crystal	symmetry	system	theory	remark	result
Ba2HgCoO4	P4/mmm	-	GGA-PBEsol	-	density of states within about 0.2 eV of the Fermi level 0.358 states/eV per atom; spin polarisation near the Fermi level -49.91 %; largest spin moment on one atom 1.627 μB
GaB5N4P2	Cm	at 0.5 GPa	GFN1-xTB (tight binding)	doubtful: the gap is so narrow that the bands may be crossed or inverted	calculated band gap 0.1 eV
Zn2SSe	P3m1, trigonal	-	GGA-PBEsol	-	volume 21 Å³/atom
AuAgGa4	Pmn21, orthorhombic	(010) biaxial strain, ε = +1.6%	PW91	-	density of states within about 0.4 eV of the Fermi level 0.335 states/eV per atom
InScZnO4	R3m, rhombohedral	under 8 GPa pressure	DFT-LDA	-	hole mass (harmonic mean over directions) 1.812 m_e
Zr2V3N5	R-3m, rhombohedral	-	GGA-PBE	-	lattice constant a 3.073 Å; lattice constant c 37.01 Å; density 6.670 g/cm³; mean distance to the nearest neighbour 2.143 Å; shortest distance from V to its first shell of neighbours 2.096 Å; longest distance from V to its first shell of neighbours 2.118 Å
YAlN2	P4/mmm	-	GGA-PBEsol	-	bulk modulus 186 GPa
wurtzite cuprous chloride	P63mc, hexagonal	+1.6% uniaxial deformation along [1-100], cell otherwise fixed	PET-OMAD-S+D3(BJ) (machine-learned potential)	-	lowest optical phonon at the zone centre (negative if imaginary) 22.28 cm⁻¹
SnSi2	I4/mmm, tetragonal	-	PW91	-	energy of formation 0.4 eV/atom
SnSi4C5	Imm2	+1% biaxial strain in the (001) plane, other dimensions held	GGA-PBEsol	-	lowest optical phonon at the zone centre (negative if imaginary) 152.5 cm⁻¹
Ni2GaAs	Pmc21, orthorhombic	(001) biaxial strain, ε = -2%	GGA-PBEsol	-	density of states within about 0.2 eV of the Fermi level 0.331 states/eV per atom; energy relative to the unstrained cell 5.844 meV/atom; mean in-plane stress, positive in tension -3.685 GPa
TaNb2N3	Immm, orthorhombic	-	GGA-PBE	-	density of states within about 0.2 eV of the Fermi level 0.449 states/eV per atom
chromium monoboride (CrB)	Cmcm, orthorhombic	uniaxial [010] strain of -2%	r2SCAN meta-GGA	-	lowest optical phonon at the zone centre (negative if imaginary) 297.4 cm⁻¹
SnSiO4	F-43m, cubic	-	GW (G0W0 from PBE)	-	calculated band gap 6.2 eV
TaSiC2	P63mc, hexagonal	-	optB88-vdW	doubtful: it includes the strain energy of another functional's geometry	energy of formation -0.1 eV/atom
TaCr3Si4	R3, rhombohedral	uniaxial [0001] strain of +1%	PET-OMat-S (machine-learned potential)	-	volume 13 Å³/atom